Computed values

Co7Ge (space group Pmm2, No. 25) by r2SCAN meta-GGA => log-log slope of magnetic moment versus volume 0.68, K 204 GPa